First-principles data

crystal	case	theory	remark	ICOHP(F-Si), mean for added F bonded to 1 Si [eV]	mean BO(F–Si) by ICOBI, added F bonded to 1 Si
4.5 nm⁻² HF adsorbed on β-Si3N4(10-10) with 4.5 nm⁻² NH2 and 4.5 nm⁻² NH	periodic surface cell, 1.32 nm² in area	r²SCAN+rVV10	from a provisional projection	-8.51	0.62